Q: What does r2SCAN shifted to the HSE06 gap give for Bi3ZrNbO9 (#4)?
A: The n(589 nm, E ⊥ ab) is 2.35, the refractive index nb at 589 nm is 2.37 and the index of refraction along a at a wavelength of 589 nm is 2.39.

Q: What does r2SCAN shifted to the HSE06 gap give for Cu2MgTiS4 (I-42m)?
A: The ordinary refractive index at 589 nm is 3.15 and the refractive index n in the crystallographic c direction at λ = 589 nm is 3.67.

Q: What does r2SCAN+rVV10 shifted to the HSE06 gap give for SrZrSe3 (#62)?
A: The index of refraction along a at a wavelength of 589 nm is 3.22, the refractive index nb at 589 nm is 3.88 and the refractive index n in the crystallographic c direction at λ = 589 nm is 3.29.

Q: What does r2SCAN shifted to the HSE06 gap give for Na3PrTm2S6 (C2/m)?
A: The n(589 nm, E ⊥ ab) is 2.22, the index of refraction along a at a wavelength of 589 nm is 2.37 and the refractive index nb at 589 nm is 2.37.

Q: What does r2SCAN+U shifted to the HSE06 gap give for Co2In2O7 (#141)?
A: The ordinary refractive index at 589 nm is 3.19 and the refractive index n in the crystallographic c direction at λ = 589 nm is 3.39.

Q: What does r2SCAN+rVV10 shifted to the HSE06 gap give for C4H2O4Pb (P21/c)?
A: The n (λ = 589 nm, E at 9° to a) is 1.85, the refractive index nb at 589 nm is 1.86 and the n (λ = 589 nm, E nearly ⊥ ab) is 2.02.

Task: estimate the r2SCAN+U+rVV10 shifted to the HSE06 gap result for KYCoBr6 (C2).
Answer: refractive index n in the crystallographic c direction at λ = 589 nm 1.82, refractive index nb at 589 nm 1.85 and index of refraction along a at a wavelength of 589 nm 1.86

Task: estimate the r2SCAN+rVV10 shifted to the HSE06 gap result for Ac(OH)2I (#11).
Answer: refractive index at 589 nm nearly normal to the bc plane 2.00, refractive index nb at 589 nm 2.01 and principal refractive index at 589 nm (axis inclined 9° to c) 2.05

Task: estimate the r2SCAN+rVV10 shifted to the HSE06 gap result for CaSn2S5 (#59).
Answer: index of refraction along a at a wavelength of 589 nm 2.43, refractive index nb at 589 nm 2.50 and refractive index n in the crystallographic c direction at λ = 589 nm 2.56

Q: What does r2SCAN+rVV10 shifted to the HSE06 gap give for HgCdAsBr (#51)?
A: The index of refraction along a at a wavelength of 589 nm is 2.85, the refractive index nb at 589 nm is 2.89 and the refractive index n in the crystallographic c direction at λ = 589 nm is 2.72.

Q: What does r2SCAN+U shifted to the HSE06 gap give for Na4MgNi4O10 (P1)?
A: The index of refraction at 589 nm along a principal axis tilted 30° from b is 2.26, the n (λ = 589 nm, E at 9° to a) is 2.83 and the principal refractive index at 589 nm (axis inclined 47° to c) is 3.03.

Task: estimate the r2SCAN shifted to the HSE06 gap result for Mg3PtO2(BO3)2 (C2/m).
Answer: n (λ = 589 nm, E at 31° to a) 1.91, refractive index nb at 589 nm 2.00 and principal refractive index at 589 nm (axis inclined 32° to c) 2.02

Task: estimate the r2SCAN shifted to the HSE06 gap result for Cs3WH8 (#121).
Answer: ordinary refractive index at 589 nm 1.87 and refractive index n in the crystallographic c direction at λ = 589 nm 1.85

Task: estimate the r2SCAN+U shifted to the HSE06 gap result for Ca2FeAl2Si3O13 (#11).
Answer: n (λ = 589 nm, E at 14° to a) 1.82, principal refractive index at 589 nm (axis inclined 31° to c) 1.90 and index of refraction at 589 nm along a principal axis tilted 28° from b 1.97

Q: What does r2SCAN shifted to the HSE06 gap give for BaTa2O3(PO4)2 (#166)?
A: The ordinary refractive index at 589 nm is 1.85 and the refractive index n in the crystallographic c direction at λ = 589 nm is 1.83.

Task: estimate the r2SCAN shifted to the HSE06 gap result for CuAuSe4 (P21/m).
Answer: n (λ = 589 nm, E at 41° to a) 3.45, refractive index nb at 589 nm 4.57 and principal refractive index at 589 nm (axis inclined 38° to c) 5.03

Q: What does r2SCAN shifted to the HSE06 gap give for YScO3 (#73)?
A: The index of refraction along a at a wavelength of 589 nm is 1.97, the refractive index nb at 589 nm is 1.98 and the refractive index n in the crystallographic c direction at λ = 589 nm is 1.97.

Task: estimate the r2SCAN shifted to the HSE06 gap result for BaY2O4 (#62).
Answer: index of refraction along a at a wavelength of 589 nm 1.96, refractive index nb at 589 nm 1.99 and refractive index n in the crystallographic c direction at λ = 589 nm 1.97

Q: What does r2SCAN+U+rVV10 shifted to the HSE06 gap give for K3TlFe2Cl9 (#8)?
A: The refractive index nb at 589 nm is 2.32, the index of refraction along a at a wavelength of 589 nm is 2.39 and the refractive index n in the crystallographic c direction at λ = 589 nm is 2.61.

Task: estimate the r2SCAN shifted to the HSE06 gap result for K2TiO3 (Cmcm).
Answer: index of refraction along a at a wavelength of 589 nm 1.77, refractive index nb at 589 nm 1.84 and refractive index n in the crystallographic c direction at λ = 589 nm 1.83

Q: What does r2SCAN+rVV10 shifted to the HSE06 gap give for RbK3Na2As2 (P3m1)?
A: The ordinary refractive index at 589 nm is 3.13 and the refractive index n in the crystallographic c direction at λ = 589 nm is 3.17.

Q: What does r2SCAN shifted to the HSE06 gap give for LaAl3O6 (#15)?
A: The refractive index at 589 nm nearly normal to the bc plane is 1.71, the refractive index nb at 589 nm is 1.73 and the principal refractive index at 589 nm (axis inclined 7° to c) is 1.77.

Task: estimate the r2SCAN+rVV10 shifted to the HSE06 gap result for Tl3LaNp2S6 (C2/m).
Answer: n(589 nm, E ⊥ ab) 2.77, n (λ = 589 nm, E at 30° to a) 3.13 and index of refraction at 589 nm along a principal axis tilted 30° from b 3.36

Q: What does r2SCAN shifted to the HSE06 gap give for Li2PbTiO4 (Pmn21)?
A: The index of refraction along a at a wavelength of 589 nm is 2.16, the refractive index nb at 589 nm is 2.12 and the refractive index n in the crystallographic c direction at λ = 589 nm is 2.12.